DFT results

| Formula | Symmetry | Case | Theory | Result |
|---|---|---|---|---|
| tetragonal Al3Si5P2 | No. 119 | - | DFT-r2SCAN | formation enthalpy -0.22 eV atom⁻¹ |
| infinite-layer FeSrO2 | - | - | DFT-r2SCAN | magnetic moment 0.00 μ_B/atom |
| monoclinic Ta2Ca3S8 | No. 14 | - | DFT-r2SCAN | mean atomic volume 28.1 Å3/atom |
| monoclinic NaPSe2 | No. 6 | - | r2SCAN, averaged at 300 K | average effective mass of holes 0.39 m₀ |
| rhombohedral SnAu2Na2 | No. 166 | wavelength: 633, thickness: 10 | PBEsol, for the best-conducting or the mean polarisation | lowest plasmon energy for the most conductive or the average polarisation 9.00 eV |
| monoclinic BeGe2F6 | No. 5 | - | r2SCAN+rVV10 | static εr 10.2 |
| monoclinic Na2K2Se3S3 | No. 4 | - | r2SCAN+rVV10 | static εr 11.0 |
| TlCa6Cl13 | R-3 | temperature: 300 | Boltzmann equation in PET-MAD, on a structure that the potential relaxed and DFT didn't | Tr(κL)/3 at 300 K (BTE, ML interatomic potential) 0.54 W/(m K); maximum directional lattice thermal conductivity κ_lat at T = 300 K (BTE with MLIP force constants) 0.60 W/(m K); smallest eigenvalue of κ_lat (ML potential, phonon BTE, T = 300 K) 0.52 W/(m K); κL,max/κL,min at 300 K (MLIP, BTE) 1.16; average isotopically pure lattice thermal conductivity at 300 K (BTE, machine-learning potential) 0.55 W/(m K); mode-averaged relative phonon linewidth ⟨Γ/ω⟩ (MLFF + BTE, 300 K) 6.1 % |
| cubic InCdMgY | No. 216 | - | DFT-PBEsol | crystallographic density Dx 6.15 g cm⁻³; density of states at the Fermi energy 0.29 per eV per atom |
| trigonal Cs2Ge2Br3Cl3 | No. 156 | - | r2SCAN+rVV10 | magnetic moment 0.00 μ_B/atom |
| cubic double perovskite InAgCs2Br6 | - | - | DFT-r2SCAN | high-frequency dielectric constant 4.14 |
| YSnPSe | R3m | - | r2SCAN+rVV10 | crystallographic density Dx 5.21 g cm⁻³; cohesive energy 4.69 eV atom⁻¹; density of states at the Fermi energy 0.033 per eV per atom |